LAK ΔSCF on r2SCAN geometries run on amorphous-phase InGaZnO4, In atom (with a share of the trapped electrons; neighbours O at 2.13, 2.13, 2.15 and 2.34 Å; nearest metal In at 2.92 Å; 5.3 Å from the defect) at interstitial H (charge -1; as a hydroxyl; nearest metals Zn at 2.4 Å, Ga at 2.6 Å, In at 2.6 Å, In at 2.9 Å and Zn at 3.2 Å) (remark: not checked against measurements; a learned potential made the glass; it may ionize in a larger cell; metals trap two of the electrons, and in HSE06 such forms are almost never as stable as charge +1; includes a lasting rearrangement of the glass; without the cell's charged background, about 0.2 eV higher per unit of positive charge) finished: In 3d chemical shift in binding energy, referenced to the average of all In sites in the defect-free film = -0.21 eV